Computed values

formula & symmetry & case & theory & remark & surface formation energy [J/m2] \\
\hline
NbNiCuAl (110) & F$\bar{4}$3m, cubic & 4.2 Å film & HSE06 hybrid DFT & doubtful: it includes the strain energy of another functional's geometry & 1.91 \\
MgPtNiAl & F-43m & (110) surface, 8.5 Å film & HSE06 hybrid DFT & doubtful: it includes the strain energy of another functional's geometry & 1.28 \\
Ti3GaC & P4/mbm & (100) surface, 11.6 Å film & MACE-MPA-0 (machine-learned potential) & - & 2.37 \\
marcasite FeS$_2$ (100) & Pnnm, orthorhombic & 8.8 Å film & DFT (PBEsol) & - & 2.15 \\
Mg$_5$Pd (101) & P4/mmm, tetragonal & 12.4 Å film & DFT (PBEsol) & - & 0.91 \\
C1b MnRhSb (110) & - & 6.4 Å film & r2SCAN meta-GGA & - & 1.24 \\
WPd$_3$ (100) & I4/mmm, tetragonal & 3.8 Å film & r2SCAN meta-GGA & - & 2.04 \\
Ga5P2As2Sb & C2 & (100) surface, 4.5 Å film & HSE06 hybrid DFT & doubtful: it includes the strain energy of another functional's geometry & 1.24 \\
MgYCu$_2$ (110) & Fm$\bar{3}$m, cubic & 9.3 Å film & PET-OMat-S (machine-learned potential) & - & 0.96 \\
ordered Mg$_{0.8}$Zn$_{0.2}$Cu (110) & P4/mmm, tetragonal & 8.7 Å film & vdW-DF2 & doubtful: it includes the strain energy of another functional's geometry & 0.88 \\
SrAuIn & Pnma & (100) surface, 15.3 Å film & MACE-MPA-0 (machine-learned potential) & - & 0.68 \\
TiTa$_4$Mo$_5$ (110) & P4/mmm, tetragonal & 4.5 Å film & r2SCAN+D3(BJ)-ATM & doubtful: it includes the strain energy of another functional's geometry & 3.07 \\
Pt2B & Fddd & (010) surface, 10.7 Å film & r2SCAN+SOC & doubtful: it includes the strain energy of another functional's geometry & 1.54 \\
Fe$_4$B$_3$ (001) & C2/c, monoclinic & 3.7 Å film & r2SCAN meta-GGA & doubtful: it includes the strain energy of another functional's geometry & 3.35 \\
Ti$_2$ZnO (110) & Cmcm, orthorhombic & 8.7 Å film & r2SCAN meta-GGA & - & 1.83 \\
LiFeSn$_2$O$_6$ (001) & C2/c, monoclinic & 5.5 Å film & DFT (PBEsol) & not the ground state & 1.03 \\
YAuO & P4/nmm & (100) surface, 3.8 Å film & DFT (PBEsol) & - & 0.98 \\
MgCu4P2 & P42/mnm & (001) surface, 5.6 Å film & HSE06 hybrid DFT & doubtful: it includes the strain energy of another functional's geometry & 0.94 \\
VNbO$_4$ (100) & P$\bar{4}$2$_1$m, tetragonal & 9.4 Å film & vdW-DF & doubtful: it includes the strain energy of another functional's geometry & 1.06 \\
Sr$_2$OsH$_6$ (110) & Fm$\bar{3}$m, cubic & 10.7 Å film & r2SCAN+SOC & - & 0.80 \\
TaAl (001) & I4$_1$/amd, tetragonal & 10.7 Å film & r2SCAN+SOC & doubtful: it includes the strain energy of another functional's geometry & 1.98 \\
MoPd2 & R-3m & (0001) surface, 13.5 Å film & LDA (VWN) & doubtful: it includes the strain energy of another functional's geometry & 1.52 \\
MgFe4Rh5 & P4/mmm & (110) surface, 6.3 Å film & HSE03 & doubtful: it includes the strain energy of another functional's geometry & 2.08 \\
Fe$_4$Pt$_2$Pd$_2$Ni (100) & C2/m, monoclinic & 16.1 Å film & r2SCAN meta-GGA & - & 2.03 \\
V$_3$Mo$_2$Ru (110) & P4/mmm, tetragonal & 8.5 Å film & DFT (PBEsol) & - & 3.00 \\
VMo$_4$ (010) & C2/m, monoclinic & 6.6 Å film & DFT (PBEsol) & - & 3.26 \\
ordered In$_{0.2}$Ga$_{0.2}$Al$_{0.6}$P (100) & Imm2, orthorhombic & 7.8 Å film & r2SCAN+SOC & doubtful: it includes the strain energy of another functional's geometry & 0.93 \\
Ti$_3$Ir$_2$NiIn$_2$Al (010) & Amm2, orthorhombic & 19.0 Å film & HSE06 hybrid DFT & doubtful: it includes the strain energy of another functional's geometry & 2.03 \\
ordered Mg$_{0.25}$Cd$_{0.75}$S$_{0.75}$Se$_{0.25}$ (010) & Cm, monoclinic & 10.3 Å film & HSE06 hybrid DFT & - & 0.42 \\
YbAl$_2$Si$_2$ (11$\bar{2}$0) & P$\bar{3}$m1, trigonal & 12.4 Å film & HSE06 hybrid DFT & doubtful: it includes the strain energy of another functional's geometry & 1.02 \\
full-Heusler Sr$_2$AuBi (110) & - & 13.9 Å film & HSE12s & doubtful: it includes the strain energy of another functional's geometry & 0.52 \\
IrCo$_3$ (11$\bar{2}$0) & P$\bar{6}$m2, hexagonal & 6.4 Å film & HSE06 hybrid DFT & doubtful: it includes the strain energy of another functional's geometry & 2.13 \\